Computed values

| compound | space group | case | theory | remark | result |
|---|---|---|---|---|---|
| (01-12) InF₃ surface | - | top In atom (originally bonded to 6 F) carrying 1 Br (the surface has 1 F fewer), simulation cell with a 1.17 nm² cross-section parallel to the surface | r2SCAN+rVV10 | - | Bader charge of the In atom 2.13 e; outward movement of the In atom 0.07 Å; shortest bond length between the In atom and the surface 2.07 Å; number of bonds anchoring the indium atom to the surface that remain 5 |
| 1T-hafnium disulphide | P-3m1 | indium replacing hafnium | r2SCAN+rVV10 | - | Bader charge of the In atom in charge state -1 1.45 e |
| wurtzite cadmium sulphide | P6₃mc | indium replacing cadmium | r2SCAN+rVV10 | - | Bader charge of the In atom in charge state +1 1.38 e |
| clean (111) surface of bixbyite In₂O₃ | - | top In atom (originally bonded to 5 O) carrying 1 dmae (the surface has 1 H on its O atoms; dmae = 2-dimethylaminoethoxide), simulation cell with a 1.78 nm² cross-section parallel to the surface | r2SCAN+rVV10 | - | Bader charge of the In atom 1.93 e; total net charge on the ligands (Bader) -0.63 e; outward movement of the In atom 0.10 Å; shortest bond length between the In atom and the surface 2.13 Å; number of bonds anchoring the indium atom to the surface that remain 5 |
| aluminum nitride | - | indium replacing aluminum | r²SCAN | - | Bader charge of the In atom in charge state 0 1.57 e |
| beta-silicon nitride | P6₃/m | indium replacing silicon | r²SCAN | - | Bader charge of the In atom in charge state -1 1.72 e; Bader charge of the In atom in charge state -3 0.65 e |
| anosovite-type tantalum(V) nitride | - | indium replacing tantalum, Wyckoff position 8f, coordinated by 6 N at 2.09 Å on average | r²SCAN | this charge state isn't settled | Bader charge of the In atom in charge state +4 1.69 e; Bader charge of the In atom in charge state -2 1.80 e |
| tetragonal perovskite BTO | - | indium replacing titanium | r²SCAN | the perfect host is probably unstable at 0 K | Bader charge of the In atom in charge state -1 1.97 e |
| ordered Sc₀.₁₂₅Al₀.₈₇₅N | Cm | indium replacing scandium, alloy with an ordered atomic arrangement | r²SCAN | - | Bader charge of the In atom in charge state 0 1.55 e |
| zirconium orthosilicate | I4₁/amd | indium replacing zirconium | r²SCAN | - | Bader charge of the In atom in charge state -1 2.13 e |
| ordered Hf₀.₅Zr₀.₅O₂ | Cmmm | indium replacing hafnium | r²SCAN | - | Bader charge of the In atom in charge state -1 2.03 e |
| rhombohedral yttrium oxyfluoride | R-3m | indium replacing yttrium | r²SCAN | - | Bader charge of the In atom in charge state 0 2.02 e; Bader charge of the In atom in charge state -2 0.87 e |